a-InGaZnO₄ (cooling rate 3 K/ps), O atom (bonded to 1 In, 1 Ga and 1 Zn at 1.85 to 2.08 Å), non-defective cell, melt-quench realization 7 by LAK on r2SCAN geometries (remark: such values missed their lab check; a learned potential made the glass) → C_Q(¹⁷O) 3.41 MHz
amorphous In-Zn oxide (In:Zn = 2:1), O atom (bonded to 2 In and 1 Zn; 2.86 Å from the defect) at an O vacancy holding one H (charge +1; as H on metal; the missing O was bonded to 3 In and 1 Zn; nearest metals Zn at 1.8 Å, In at 2.1 Å, In at 2.3 Å, In at 2.6 Å and In at 3.4 Å) by HSE06 on r2SCAN geometries (remark: such values missed their lab check; a learned potential made the glass) → C_Q(¹⁷O) 5.61 MHz
amorphous In-Ga-Zn oxide (In:Ga:Zn = 10:1:1), O atom (bonded to 4 In; 2.99 Å from the defect) at an O vacancy holding one H (charge -1; as H on metal; the missing O was bonded to 3 In; nearest metals In at 2.1 Å, In at 2.2 Å, In at 2.4 Å, Ga at 2.9 Å and In at 3.5 Å) by HSE06 on r2SCAN geometries (remark: such values missed their lab check; a learned potential made the glass; it may ionize in a larger cell; metals trap two of the electrons, and in HSE06 such forms are almost never as stable as charge +1; includes a lasting rearrangement of the glass) → C_Q(¹⁷O) 1.25 MHz
amorphous oxide of In and Ga in the atomic ratio 2:1, O atom (bonded to 2 In and 1 Ga; 2.46 Å from the defect) at an O vacancy holding two H (charge 0; as two H on metals; the missing O was bonded to 3 In and 1 Ga; nearest metals Ga at 1.9 Å, In at 2.2 Å, In at 2.3 Å, In at 2.5 Å and In at 3.4 Å) by LAK on r2SCAN geometries (remark: such values missed their lab check; a learned potential made the glass) → C_Q(¹⁷O) 3.47 MHz